Simulation summary

crystal & symmetry & theory & net magnetic moment μ [Bohr magnetons per atom] \\
\hline
langasite-type strontium gallium germanate & - & r2SCAN meta-GGA & 0.0 \\
Ni₁₇La₇ & I4̄2m & r2SCAN meta-GGA & 0.0 \\